Simulation summary

monoclinic Na2Sn2S3 (Cm, No. 8)
functional: r2SCAN
shear modulus: 14 GPa
E: 35 GPa

Tl2BaSnTe4 (Ama2)
functional: r2SCAN+rVV10
shear modulus: 7 GPa
E: 18 GPa

trigonal Mg2Hf(CN2)N2 (P-3m1, No. 164)
functional: r2SCAN
shear modulus: 51 GPa
E: 137 GPa

orthorhombic V2BC (Cmcm, No. 63)
functional: r2SCAN
shear modulus: 194 GPa
E: 474 GPa